{"formula": "ε-bismuth(III) oxide", "sg": "Pccn", "case": "-1% [100] uniaxial strain", "xc": "r2SCAN meta-GGA", "median energy of the optical transitions [eV]": 6.353}
{"formula": "Ba2GaNbO6", "sg": "P4/mmm", "case": "-0.8% [100] uniaxial strain", "xc": "r2SCAN meta-GGA", "lowest optical phonon at the zone centre (negative if imaginary) [cm⁻¹]": -114.9}
{"formula": "Pb4Sn3S6Se", "sg": "Cm", "case": "+1% [010] uniaxial strain", "xc": "HSE06 hybrid DFT", "volume [Å³ per atom]": 26.5}
{"formula": "C3H6N8", "sg": "P-1", "case": "+1% biaxial strain in the (001) plane", "xc": "HISS", "remark": "doubtful", "hole mass (harmonic mean over directions) [m_e]": 2.819}
{"formula": "Cu5AgP", "sg": "P4/mmm", "case": "shear strain of +2.25% between the [110] and [001] directions", "xc": "DFT (PBEsol)", "reflectance at 589 nm [%]": 62.78, "refractive index at 589 nm": 2.003, "extinction coefficient at 589 nm": 3.537, "refractive index at 193 nm": 1.208, "extinction coefficient at 193 nm": 1.669}
{"formula": "anticotunnite lithium oxide", "case": "+0.75% [001] uniaxial strain", "xc": "r2SCAN meta-GGA", "remark": "doubtful", "hole mass (harmonic mean over directions) [m_e]": 1.559}
{"formula": "C10Br8N2", "sg": "P2_1/c", "xc": "r²SCAN+D3(BJ)", "density [g/cm³]": 3.146, "mean distance to the nearest neighbour [Å]": 1.583, "lattice constant a [Å]": 6.068, "lattice constant b [Å]": 10.69, "lattice constant c [Å]": 12.84, "β of the conventional cell [°]": 92.88}
{"formula": "C16H24F4CuN2", "sg": "C2", "xc": "HSE06+D3", "volume [Å³ per atom]": 8.8}
{"formula": "MgFePd6", "sg": "Cmcm", "xc": "PET-OMat-S (machine-learned potential)", "energy of formation [eV per atom]": -0.29}
{"formula": "MgIn2O4", "sg": "Cmce", "xc": "r2SCAN meta-GGA", "energy of formation [eV per atom]": -2.04}
{"formula": "carbon disulfide (CS2)", "sg": "Cmce", "case": "at 1 GPa", "xc": "r²SCAN+D3(BJ)", "median energy of the optical transitions [eV]": 4.285}
{"formula": "Lu2AsTe", "sg": "P63/mmc", "case": "on the lattice of Sc2AsTe", "xc": "MS0", "density of states within about 0.2 eV of the Fermi level [states/eV per atom]": 0.379}